Cd2MnUO6 in R3 was studied in r2SCAN+U (remark: the magnetic order is undecided), where its magnetic moment equals 0.5 μB/atom. S3SnTl4 in Cc was studied in r2SCAN+rVV10, where its magnetic moment equals 0.0 μB/atom.